Within r2SCAN+U, a (110)-oriented surface of monoclinic Ga₂O₆VZn (C2/c) (O termination above O and V) is found to have a computed surface electronic gap of 0.83 eV.
Within r2SCAN meta-GGA, a (100)-oriented surface of orthorhombic beryllium silicon nitride (BeSiN₂ termination above BeSiN₂) is found to have a computed surface electronic gap of 2.84 eV.
Within r2SCAN+rVV10, the (001) surface of Ga2SnSe4 (Cccm) (ending in half a plane of Sn over Se) is found to have a computed surface electronic gap of 1.62 eV.
A (010)-oriented surface of β-trilithium tantalate (Li₃O₃ termination above TaO) was studied in r2SCAN meta-GGA, where its computed surface electronic gap equals 4.84 eV.
The (11-20) surface of Cd4ZnS5 (R3m) (ending in Cd4ZnS5 over Cd4ZnS5) was studied in r2SCAN meta-GGA, where its computed surface electronic gap equals 1.62 eV.
Within r2SCAN+rVV10, the (110) surface of Ag2TeS3 (Cmc21) (ending in 2 S over Ag) is found to have a computed surface electronic gap of 1.63 eV.
A (011)-oriented surface of InIrO₆Sr₂ double perovskite (half a layer of In termination above O) was studied in r2SCAN meta-GGA, where its computed surface electronic gap equals 0.15 eV.
Within r2SCAN+rVV10, a (001)-oriented surface of monoclinic BBa₂S₆ (P2₁/c) (Ba termination above S and S) is found to have a computed surface electronic gap of 2.22 eV.
Within r2SCAN meta-GGA, a (001)-oriented surface of orthorhombic O₅PbTi₂ (Pmmn) (Pb termination above 2 O and 2 Ti) is found to have a computed surface electronic gap of 2.15 eV.
Within r2SCAN meta-GGA, a (100)-oriented surface of tetragonal MgP₄Si₂Sr (I4̄) (P termination above P and SrMgSi₂) is found to have a computed surface electronic gap of 0.97 eV.
Within r2SCAN+U, a (0001)-oriented surface of rhombohedral CoCuO₃ (R3̄) (Cu termination above 3 O) is found to have a computed surface electronic gap of 1.01 eV.
Within r2SCAN+U, a (100)-oriented surface of olivine manganese(II) orthogermanate (Mn termination above 2 O) is found to have a computed surface electronic gap of 1.59 eV.